First-principles data

According to LAK on r2SCAN geometries, an O atom (bonded to 2 In and 1 Zn; 3.57 Å from the defect) at interstitial H (charge -1; as H on metal; nearest metals In at 1.8 Å, Ga at 3.0 Å, Ga at 3.0 Å, In at 3.0 Å and Zn at 3.1 Å) in amorphous InGaZnO4 with a low mass density of 4.75 g cm⁻³ (remark: such values missed their lab check; a learned potential made the glass; usually not the lowest form at this charge) has a nuclear quadrupole coupling constant C_Q of ¹⁷O of 3.99 MHz.